{"compound": "amorphous InGaZnO4 of low density (4.75 g/cm³)", "system": "In atom (neighbours O at 2.16, 2.19, 2.19 and 2.29 Å; H at 1.72 Å; nearest metal Ga at 2.93 Å; 1.72 Å from the defect) at an O vacancy holding one H (charge -1; as H on metal; the missing O was bonded to 3 In; nearest metals In at 1.6 Å, In at 1.9 Å, In at 2.1 Å, Zn at 3.0 Å and Zn at 3.3 Å)", "method": "HSE06 on r²SCAN geometries", "remark": "such values missed their lab check, which had only other elements; a learned potential made the glass; it may ionize in a larger cell; metals trap two of the electrons, and in HSE06 such forms are almost never as stable as charge +1; the sign means little, as η is near 1", "¹¹⁵In quadrupole coupling C_Q (eQV_zz/h) [MHz]": -436, "EFG asymmetry parameter η": 0.95}